Compound; System; Method; Average length of the Fe–C bonds [angstrom]; Shortest non-bonded C...H distance between molecules [angstrom]; Shortest intermolecular hydrogen–hydrogen contact distance [angstrom]; Shortest intermolecular carbon–carbon contact distance [angstrom]
solid Fe(C17H23)2 (C17H23 has SMILES Cc1ccc(C)[c-]2c(C(C)C)cc(C(C)C)c12); molecular crystal, space group P-1, Z = 4 in the primitive cell; rev-vdW-DF2; 2.075; 2.66; 2.13; 3.44